First-principles data

- CuNiTi4 (space group #123): DFT-r2SCAN electronic density of states near the Fermi level (within about 0.2 eV) 0.633 states/eV per atom
- P4Pb3 (space group #215): DFT-r2SCAN formation enthalpy 0.3 eV/atom
- Nb7Cr (space group Cmmm): DFT-r2SCAN ρ_calc 8.476 g/cm^3, mean nearest-neighbour distance 2.772 Å, cell parameter a 6.515 Å, lattice parameter b 13.01 Å, lattice parameter c 3.247 Å, average first-shell bond length around the Nb site 2.994 Å
- IrPSe (space group #31): DFT-r2SCAN (remark: without LO-TO splitting) top zone-centre optical mode 460 cm^-1
- MoO2I2 (space group Cc), on the lattice of MoO2Br2: rVV10 lowest zone-centre optic mode frequency (negative when imaginary) 49.37 cm^-1
- CSi3 (space group #31), ε_biax = -1% in the (100) plane: PET-OMat-S (machine-learned potential) atomic volume 15 Å³/atom
- HfZrS2Te2 (space group P-3m1): rVV10 (remark: without LO-TO splitting) top zone-centre optical mode 296 cm^-1
- O3PtSr (space group #63): DFT-HSE06 Debye temperature ΘD from the average sound velocity 434.1 K
- HgKLiSe2 (space group #119): DFT-PBEsol (remark: doubtful) one-third of the trace of the high-frequency dielectric tensor 7.383, n∞ (orientational average) 2.717
- AlGa2H3K3Sb3 (space group #8): DFT-r2SCAN low-frequency dielectric constant 10
- Ta2Nb (space group P4/nmm): DFT-HSE06 lowest zone-centre optic mode frequency (negative when imaginary) 52.26 cm^-1
- Ge9Si (space group #119), uniaxial strain ∥ [110]: +1.6%: GFN1-xTB (tight binding) calculated electronic band gap 0.0 eV
- Ag3Pd5 (space group #65), uniaxial strain ∥ [010]: +0.8%: DFT-r2SCAN atomic volume 16 Å³/atom
- Ta2WGe6 (space group C222): DFT-PBEsol electronic density of states near the Fermi level (within about 0.2 eV) 0.292 states/eV per atom, arithmetic mean of the Voigt and Reuss shear moduli 119.3 GPa, Young's modulus (Voigt–Reuss–Hill average) 291.1 GPa, ν_VRH 0.220, polycrystalline longitudinal sound velocity 5.335 km s⁻¹, aggregate shear-wave velocity VS 3.198 km s⁻¹
- As4GaIn4Sb (space group #119): DFT-r2SCAN (remark: without LO-TO splitting) top zone-centre optical mode 239 cm^-1
- GaAl2NP2 (space group P3m1), +1% biaxial strain in the (0001) plane: PET-OMAD-S (machine-learned potential) strain energy per atom 2.006 meV/atom, average in-plane normal stress (+ tensile, − compressive) 1.880 GPa